At the LDA on r2SCAN+rVV10 geometries level, a freestanding (011)-oriented Hf$_{0.5}$Zr$_{0.5}$O$_2$ thin film 16 cation layers thick, cut from the ferroelectric orthorhombic Pca2_1 phase (polar axis along c, alternating Hf and Zr planes, clean surfaces) (remark: not checked against measurements; unsure, as the film's gap is nearly or fully closed in r2SCAN+rVV10; it may have no barrier to the lower form; only metastable) shows a vacuum level of the positively polarized surface relative to the negatively polarized surface of -3.94 eV.